First-principles data

crystal & symmetry & system & method & remark & surface energy per unit area [J/m2] \\
\hline
LiCu$_{3}$TiS$_{4}$(100) surface & #215 & - & r2SCAN & may be polar & 1.12 \\
Re$_{25}$Ge$_{4}$(100) surface & #217 & - & r2SCAN & - & 2.29 \\
BiCuS$_{2}$(01$\bar{1}$3) surface & #156 & - & r2SCAN & - & 0.30 \\
Sc$_{4}$Pt$_{7}$As$_{6}$(111) surface & #229 & - & r2SCAN & - & 0.47 \\
NaLaTa$_{2}$O$_{7}$(101) surface & #74 & - & PBEsol & - & 1.24 \\
CaPdAl$_{6}$(100) surface & #123 & - & r2SCAN & - & 1.17 \\
Cs2PdI4 & P4/mmm & (001) surface & r2SCAN+rVV10 & - & 0.23 \\
BaPd4AlSi2 & P4/mmm & (103) surface & r2SCAN & - & 0.96 \\
Tl$_{3}$LuIn$_{2}$Se$_{6}$(001) surface & #12 & - & r2SCAN+rVV10 & may be polar & 0.66 \\
WC-type osmium monoboride(30$\bar{3}$1) surface & - & - & r2SCAN & - & 3.44 \\
BeGaAlSiN$_{4}$(112) surface & #82 & - & r2SCAN & - & 2.86 \\
Cs$_{2}$Cu$_{2}$ThS$_{4}$(010) surface & #58 & - & r2SCAN & - & 0.28 \\
La$_{2}$SiO$_{4}$Te(010) surface & #57 & - & r2SCAN & - & 0.65 \\
Ca$_{2}$Pd$_{3}$Ag$_{14}$(01$\bar{1}$5) surface & #166 & - & r2SCAN & - & 1.05 \\
YNi3Cu2 & P6/mmm & (10-11) surface, no spin & r2SCAN & - & 1.95 \\
tantalum monoxide(001) surface & #12 & - & r2SCAN & - & 0.87 \\
CsLa2Y2Te5 & R-3m & (0001) surface & r2SCAN+rVV10 & - & 0.44 \\
Ca$_{4}$V$_{2}$O$_{9}$(110) surface & #2 & - & r2SCAN+U & - & 0.62 \\
Li2ZnF4 & Fd-3m & (310) surface & r2SCAN & - & 0.58 \\
Li$_{2}$InBS$_{3}$(101) surface & #62 & - & r2SCAN+rVV10 & - & 0.37 \\
SrCaHf2O6 & Pmc21 & (010) surface & r2SCAN+rVV10 & - & 1.56 \\
Nb$_{2}$WC$_{3}$(21$\bar{3}$1) surface & #189 & - & r2SCAN & - & 2.72 \\
BaY2S4 & Pnma & (302) surface & r2SCAN+rVV10 & - & 0.94 \\
YWSbO$_{6}$(001) surface & #13 & - & r2SCAN & perhaps lowered by a distortion & 0.50 \\